LAK on r2SCAN geometries gives cubic ZnS (F-43m) with Ga on 3.12% of the Zn sites (8.0×10²⁰ cm⁻³) (periodic array of neutral dopants, at the undoped r2SCAN lattice, no spin-orbit coupling) (remark: not checked against measurements) a theoretical mean energy of the majority-spin Ga s level in the gap above the valence band edge of 2.70 eV, a theoretical bottom of the Ga s in-gap level in the majority-spin channel, referenced to the valence band maximum of 2.54 eV, a theoretical E_top of the majority-spin Ga s gap level − E_VBM of 2.74 eV, a filling of the majority-spin Ga s level in the gap of 100 % and a Ga-projected weight of the majority-spin Ga s level within the bandgap of 40 %.